Calculated properties

clean TiN(100), reaction C4H11O3Si* + H2 → Si(nBu)(OH)3 + H* at a full inhibitor layer of butyltrihydroxysilane (bound by Si(nBu)(OH)3 → SiC4H11O3* + ½ H2; 5.6 per nm²), 1.78 nm² slab cell, gas phase at 10 Pa / transition-state theory on r2SCAN+rVV10 (remark: this method missed its lab check on layers' densities and losses; a higher saddle may lie on the way) / log10 of the net rate per site in s⁻¹ at 150 °C, for this reaction in the absence of competing ones -31.7 / log10 of the net rate per site in s⁻¹ at 250 °C, for this reaction in the absence of competing ones -25.0 / log10 of the net rate per site in s⁻¹ at 350 °C, for this reaction in the absence of competing ones -20.5 / log10 of the net rate per site in s⁻¹ at 450 °C, for this reaction in the absence of competing ones -17.2
bare W(110), reaction C2F3O* + H2 → C2HF3O + H* at a full inhibitor layer of CF3COOH (bound by CF3COOH → C2OF3* + O* + ½ H2; 3.4 per nm²), 1.48 nm² cell, gas at 10 Pa / transition-state theory on r2SCAN+rVV10 (remark: this method missed its lab check on layers' densities and losses) / log10 of the backward rate constant (s⁻¹) at 250 °C 10.6 / k_B T² d ln k_des/dT for the gaseous product at 250 °C 2.26 eV / log10 of the frequency factor for desorption of the gaseous product in s⁻¹ at 250 °C 18.9 / log10(k_des/s⁻¹) of the gaseous product at 250 °C -2.9 / log10 γ (γ = reaction probability per collision) at 250 °C -15.0
amorphous HfO2 with 6.7 OH per nm², reaction [C6H4FN]H* + Hf(NMe2)4 → [C6H4FN]Hf(NMe2)3* + HNMe2 (Hf(NMe2)4 = tetrakis(dimethylamido)hafnium) at a full inhibitor layer of FC6H4NH2 (bound by FC6H4NH2 + OH* → C6H5NF* + H2O; 3.3 per nm²), 1.19 nm² cell, gas at 10 Pa / transition-state theory on ωB97M-V//r2SCAN+rVV10 (remark: not checked against measurements; an unconfirmed saddle; one patch of a glass that a learned potential made; other bonds change too; with estimated vibrations) / log10 of the net rate per site in s⁻¹ at 150 °C, for this reaction in the absence of competing ones -11.3 / log10 of the net rate per site in s⁻¹ at 250 °C, for this reaction in the absence of competing ones -10.6 / log10 of the net rate per site in s⁻¹ at 350 °C, for this reaction in the absence of competing ones -10.0
a-SiO₂ with a surface OH coverage of 4.1 per nm², reaction [C7H5O2]* + Ru(tmm)(CO)3 → [C7H5O2]Ru(tmm)(CO)2* + CO (Ru(tmm)(CO)3 = tricarbonyl(trimethylenemethane)ruthenium) at a full inhibitor layer of benzoic acid (bound by PhCOOH + OH* → C7H5O2* + H2O; 3.4 per nm²), less one molecule per cell,, 1.45 nm² slab cell, gas phase at 10 Pa / transition-state theory on ωB97M-V//r2SCAN+rVV10 (remark: not checked against measurements; one patch of a glass that a learned potential made; the slab has a lower form; with estimated vibrations) / k_B T² d ln k_des/dT for the gaseous product at 250 °C 0.10 eV / log10(k_des/s⁻¹) of the gaseous product at 250 °C 12.0
bare Ru(0001) surface, reaction Hf(NMe2)4 → C8H23HfN4* + H* (by C-H scission; Hf(NMe2)4 = tetrakis(dimethylamido)hafnium) at a full inhibitor layer of (dimethylamino)dimethyl(octyl)silane (bound by SiMe2(nOct)(NMe2) → SiC12H28N* + ½ H2; 1.9 per nm²), less one molecule per cell,, lateral cell area: 1.57 nm² / r2SCAN+rVV10 (remark: an unconfirmed saddle; the inhibitors move aside, over an unknown barrier; the reference layer relaxed to a lower form) / reacting C-H distance at the transition state 1.64 Å / reacting H-Ru distance at the transition state 1.75 Å / reacting C-Ru distance at the transition state 2.47 Å
bare Cu(111) surface, (1-ethyl-1,4-cyclohexadiene)(ethylbenzene)ruthenium adsorbed on a full inhibitor layer of aniline (bound by aniline → C6H6N* + ½ H2; 5.4 per nm²), less one molecule per cell,, lateral cell area: 1.48 nm² / r2SCAN+rVV10 (remark: not checked against measurements) / energy of molecular adsorption, with negative values meaning bound -0.71 eV